| Compound | Space group | Case | Method | Remark | Result |
|---|---|---|---|---|---|
| In7NP3As3 | Imm2 | Ga atom occupying an In lattice site (site 7 of 7), on 1 of 14 sublattice sites | MACE-MPA-0 (machine-learned potential) | - | substitution energy -0.35 eV |
| La8Si7Ge | Cm | - | DFT-r2SCAN | - | volume per atom 26.0 Å³/atom |
| LuIr3B2 | P6/mmm | - | DFT-r2SCAN | - | N(E) within ~0.4 eV of EF 0.297 states/eV per atom |
| (100) Mg4CuIn surface | C2/c | t_film = 7.6 Å | DFT-HSE06 | doubtful: it includes the strain energy of another functional's geometry | surface energy σ 0.87 J/m² |